Computed values

C₃H₁₂Ga₂N₂Se₇ (space group No. 4) by r2SCAN+rVV10 => bandgap pressure coefficient αP -61.3 meV/GPa, theoretical band-gap deformation potential dE_g/d ln V 1.08 eV, theoretical V(∂Eg^dir/∂V) 1.08 eV, bulk modulus B 17.6 GPa